corundum (aluminum(III) oxide), Os dopant on an Al site (Os_Al), charge +1, spin 1, about C1 symmetry, nucleus: O with 3 Al at 1.87 to 2.04 Å and 1 Os at 1.94 Å, 1.94 Å from the atom with the most spin / HSE06 hybrid DFT (remark: not fully relaxed; the sign means little, as η is near 1) / quadrupole coupling eQVzz/h of ¹⁷O: -3.29 MHz / field-gradient asymmetry η: 0.93
monoclinic HfO2 (P21/c), Si on Hf's site next to Si on Hf's site, charge -1, spin 1/2, about C1 symmetry, nucleus: O with 1 Si at 1.67 Å and 2 Hf at 2.12 to 2.19 Å, 1.67 Å from the atom with the most spin / r2SCAN on HSE06 geometries (remark: this charge is never the stable one) / quadrupole coupling eQVzz/h of ¹⁷O: -3.34 MHz / net spin on the atom (in its Voronoi cell): 0.044 electrons
monoclinic ZrO2 (P21/c), Ca on Zr's site next to a vacancy of O, charge +1, spin 1/2, on the O site with 3 Zr at a mean 2.09 Å, about C1 symmetry, nucleus: O with 3 Zr at 2.03 to 2.17 Å, 2.96 Å from the atom with the most spin / r2SCAN on HSE06 geometries (remark: this charge is never the stable one) / quadrupole coupling eQVzz/h of ¹⁷O: -0.91 MHz / net spin on the atom (in its Voronoi cell): 0.027 electrons